| compound | case | theory | remark | result |
|---|---|---|---|---|
| unsaturated bond on a Ga atom bonded to three N atoms, close to the interface of Al2O3 on Al0.25Ga0.75N(0001) | 0.8 Å from the Al2O3/Ga-face Al0.25Ga0.75N(0001) interface (interface 1), on the Al0.25Ga0.75N side | DFT-HSE06 | one site in one model; this method failed its lab check on Si and SiC | +1/0 CTL relative to the Al0.25Ga0.75N VBM 3.00 eV; 0/-1 CTL relative to the Al0.25Ga0.75N VBM 3.42 eV |
| N DB with three Ga back bonds near the SiO2/Al0.25Ga0.75N interfaces on the polar faces | 1.1 Å from the SiO2/N-face Al0.25Ga0.75N(000-1) interface (interface 2), on the Al0.25Ga0.75N side | DFT-r2SCAN | one site in one model; the same calculation in HSE06 failed its lab check on Si and SiC | 0/-1 CTL relative to the Al0.25Ga0.75N VBM 1.49 eV |
| N vacancy in the near-interface region of Si3N4 on polar-face Al0.25Ga0.75N | Al0.25Ga0.75N (000-1) N-face against Si3N4, interface 2, 3.3 Å into Al0.25Ga0.75N, site bonded to 1 Al + 3 Ga | TASK | one site in one model; the same calculation in HSE06 missed its lab check | +1/-1 CTL relative to the Al0.25Ga0.75N VBM 2.64 eV |